DFT results

With HSE06, we obtain for In4Ga2P3Sb3 (C2) a calculated band gap of 0.90 eV.
With PBE, we obtain for the (11-20) Li2NbBiO6 surface (R-3) (10.5 Å thick layer) a surface formation energy of 0.85 J/m².